{"formula": "hydrogenated amorphous silicon carbonitride (SiCN:H) with 39% H (modelled as Si36N22C28H54)", "case": "reaction Si-CH3 + H2O → Si-OH + CH4 of one molecule with one Si-CH3 bond, at one 1.85 Å bond picked for a low product, with the attacked Si bonded to 2 N and 2 C, and the leaving C to 3 H and 1 Si at angles of 108°, 110° and 114° to the bond, at the transition state", "xc": "r2SCAN+rVV10", "remark": "the glass is a bond-switching model", "net charge on the attacked Si by Bader partitioning [e]": 2.99, "QTAIM charge of the leaving C atom [e]": -0.57, "Bader charge of the oxygen from the molecule [e]": -1.35, "Bader charge of the transferred hydrogen [e]": 0.50}
{"formula": "bare cobalt(0001)", "case": "reaction SiMe3(NMe2) → C5H14NSi* + H* (by C-H scission; SiMe3(NMe2) = (dimethylamino)trimethylsilane), 0.84 nm² cell", "xc": "RPBE//r2SCAN+rVV10", "remark": "not checked against measurements", "reaction energy from the separated reactants to the adsorbed products, with the surface annealed [eV]": 0.77}